Computed values

HSE06@PBE predicts that Hf3SiO8 (space group Immm) (+0.8% uniaxial strain along [010]) has a calculated E$_{g}$^dir of 4.635 eV.

PBE0@PBE predicts that GeSiO4 (space group Cmmm) (+1.5% biaxial strain in the (001) plane) has a calculated E$_{g}$^dir of 5.096 eV.